With AM05, we obtain for a niobium substitutional on tantalum in tetragonal Rh2TaMg (No. 123) (1 of 8 replaced) (remark: doubtful: it includes the strain energy of another functional's geometry) a substitution energy of 0.04 eV.

With r2SCAN+SOC, we obtain for hexagonal CuMgSb (No. 186) (remark: doubtful: it includes the strain energy of another functional's geometry) an energy of formation of -0.26 eV per atom.

With r2SCAN meta-GGA, we obtain for monoclinic Cu2Sc5 (No. 15) a lattice constant a of 8.914 Å, a lattice constant b of 14.35 Å and a lattice constant c of 6.239 Å.

Calculations on a neutral Pt vacancy in RhCo6Pt (P4/mmm) (32-atom cell) with r2SCAN meta-GGA yield a mean outward shift of the defect site's first shell of neighbours of -0.077 Å and a largest shift of a host atom of 0.113 Å.